Simulation summary

compound & symmetry & case & functional & remark & result \\
\hline
cubic yttrium(III) oxide & - & Co substituting for Y, yttrium site having 6 oxygen neighbours, mean distance 2.28 Å, excess of spin-up over spin-down worth 5 μB at charge +3 and 6 μB at charge +2 & r²SCAN & the same atoms are lower as another defect; may be a broken-symmetry spin state; the spin is unsure; one charge would lose its carrier to a band; the host also self-traps holes; from an extrapolated curve; such barriers missed their lab check, and real ones can be far lower & classical hole-capture energy barrier from the crossing of the configuration-coordinate curves, initial charge +2 0.45 eV; Marcus barrier for hole capture in charge state +2 0.43 eV \\
sapphire (aluminium oxide) & - & Sc substituting for Al, total spin moment of 1 μB in the +1 charge state and 0 μB in the 0 charge state & HISS & from an extrapolated curve; such barriers missed their lab check, and real ones can be far lower & classical hole-capture energy barrier from the crossing of the configuration-coordinate curves, initial charge 0 0.20 eV; Marcus barrier for hole capture in charge state 0 0.20 eV \\
GaN (gallium mononitride) & - & Li substituting for Ga neighboring F in an interstitial position, total spin moment of 0 μB in the -1 charge state and 1 μB in the -2 charge state & r²SCAN & a lower electronic state was found; one vibration describes it poorly; such barriers missed their lab check, and real ones can be far lower & classical activation energy for electron capture at charge -1, from the CC diagram 0.45 eV; classical hole-capture energy barrier from the crossing of the configuration-coordinate curves, initial charge -2 0.01 eV \\
Si (elemental silicon) & - & N substitutional neighboring Ni in an interstitial position, total spin moment of 1 μB in the 0 charge state and 0 μB in the -1 charge state & DD-r2SCAN & from an extrapolated curve; such barriers missed their lab check, and real ones can be far lower & classical activation energy for electron capture at charge 0, from the CC diagram 0.63 eV; classical hole-capture energy barrier from the crossing of the configuration-coordinate curves, initial charge -1 0.33 eV \\
β-Ga2O3 & C2/m & Na on Ga's site, on the Ga site with 6 O neighbours at a mean 2.00 Å, net spin 1 μB at charge +1 and 0 μB at charge 0 & HISS & the host also self-traps holes; from an extrapolated curve; such barriers missed their lab check, and real ones can be far lower & classical hole-capture energy barrier from the crossing of the configuration-coordinate curves, initial charge 0 0.01 eV \\
m-hafnium dioxide & - & C substituting for O neighboring an O vacancy, 4-fold Hf-coordinated O site (mean distance 2.20 Å) and 3-fold Hf-coordinated O site (mean distance 2.08 Å), total magnetic moment 1 μB for q = +1 and 0 μB for q = 0 & DD-r2SCAN & one charge is never the lowest (negative U); such barriers missed their lab check, and real ones can be far lower & classical activation energy for electron capture at charge +1, from the CC diagram 1.69 eV; Marcus barrier for electron capture in charge state +1 1.68 eV \\
AlN (aluminium nitride) & - & Re substituting for Al, total spin moment of 0 μB in the +4 charge state and 1 μB in the +3 charge state & HISS & an unsure charge correction; such barriers missed their lab check, and real ones can be far lower & classical hole-capture energy barrier from the crossing of the configuration-coordinate curves, initial charge +3 0.08 eV; Marcus barrier for hole capture in charge state +3 0.08 eV \\
4H-SiC & P63mc & Mg on Si's site next to Si on C's site, on the hexagonal site of Si and the quasi-cubic site of C, net spin 1 μB at charge +1 and 0 μB at charge 0, in a metastable form at charge 0 & r²SCAN & it has rearranged away from the named sites; one charge is never the lowest (negative U); such barriers missed their lab check, and real ones can be far lower & classical activation energy for electron capture at charge +1, from the CC diagram 1.22 eV; Marcus barrier for electron capture in charge state +1 1.31 eV; classical hole-capture energy barrier from the crossing of the configuration-coordinate curves, initial charge 0 0.02 eV; Marcus barrier for hole capture in charge state 0 0.00 eV \\